Computed values

rock salt NiO, on the r2SCAN+U structure by r2SCAN0 -> calculated VBM–CBM gap 5.76 eV [observed: band gap = 4.2 eV (rocksalt)]
MnGeP2 (I-42d) by r2SCAN+D4 -> calculated VBM–CBM gap 1.09 eV